DFT results

tetragonal Zr2RuZn in P4/mmm, #123 | r²SCAN | phonon-limited resistivity at 300 K 27.1 μΩ cm